Compound; Space group; System; Functional; Remark; Isotropic ²⁹Si hyperfine coupling a [MHz]; Axial ²⁹Si hyperfine coupling b (A∥ = a + 2b) [MHz]
4H-SiC; P63mc; Be on Si's site next to F on C's site, 4H polytype, charge 0, spin 1/2, on the hexagonal site of Si and the quasi-cubic site of C, about C1 symmetry, nucleus: Si with 4 C at 1.88 to 1.89 Å, 2.91 Å from the atom with the most spin; r2SCAN on HSE06 geometries; "this charge is never the stable one; the isotropic part lacks core polarization"; -36.5; -2.20